Simulation summary

Within r²SCAN, Mo2Mn3Al in P6_3/mmc, #194 (remark: the magnetic order is undecided) is found to have a net magnetization of 0.00 μB per atom.
Hf3Zr5Si8O32 in C222 was studied in r²SCAN, where its E_form equals -3.43 eV atom⁻¹.